Computed values

## monoclinic Sn2Si3Ge5 (C2), uniaxially strained by -1% along [100]
GGA-PBEsol results
lattice parameter a: 12.69 Å
length of lattice vector b: 5.780 Å
cell length c: 9.016 Å
density: 4.806 g cm⁻³
average distance from each atom to its closest neighbor: 2.441 Å
smallest first-neighbour distance of tin: 2.612 Å

## HfWO5 (Pm)
GGA-PBEsol results
lattice parameter a: 3.875 Å
length of lattice vector b: 3.795 Å
cell length c: 6.558 Å
density: 7.711 g cm⁻³
average distance from each atom to its closest neighbor: 1.895 Å
β (conventional cell): 98.99 deg

## Ti4MoAl3 (Cm), -1% biaxial strain in the (100) plane
r²SCAN results
lattice parameter a: 10.01 Å
length of lattice vector b: 9.098 Å
cell length c: 2.806 Å
density: 4.796 g cm⁻³
average distance from each atom to its closest neighbor: 2.706 Å
smallest first-neighbour distance of titanium: 2.698 Å

## orthorhombic TaNbP2 (Pmm2), -3% equibiaxial strain in (001)
GGA-PBEsol results
lattice parameter a: 3.216 Å
length of lattice vector b: 3.217 Å
cell length c: 11.64 Å
density: 9.257 g cm⁻³
average distance from each atom to its closest neighbor: 2.484 Å
smallest first-neighbour distance of phosphorus: 2.481 Å